Simulation summary

| formula | system | functional | remark | energy of this stacking minus that of AcB CbA stacking [meV per unit cell] | vdW gap d_vdW (atomic plane to atomic plane) [angstrom] | interlayer shear mode of rigid layers [cm^-1] | interlayer breathing mode frequency in the rigid-layer approximation [cm^-1] |
|---|---|---|---|---|---|---|---|
| bilayer of SnSSe (S-Sn-Se from the bottom) on SnSSe (Se-Sn-S from the bottom) in AcB AcB stacking | stacking sequence read from the bottom up, capital letters denote anions | r2SCAN+rVV10 | not checked against measurements | -13.11 | 2.977 | 18.8 | 28.2 |